Computed values

Within GGA-PBE, ordered W$_{0.25}$Mo$_{0.75}$O$_3$ (space group Pm) (biaxial ε$_∥$ = +4.5%, (001) plane) is found to have a hole eff. mass (directional harmonic avg.) of 2.431 m_e.
Within r²SCAN, Rh3Cu (space group Pmmm) is found to have an electronic DOS in a window of about ±0.2 eV centered on the Fermi energy of 1.280 states/eV per atom and a mean Fermi velocity ⟨v$_F$⟩ of 2.883 10⁵ m/s.
lithium cuprate (Li$_2$CuO$_2$) (space group C2/c) was studied in SCAN, where its theoretical band-gap energy equals 0.00 eV.
spinel cadmium indate (space group Fd$\bar{3}$m) was studied in r²SCAN, where its formation energy per atom equals -1.72 eV atom⁻¹.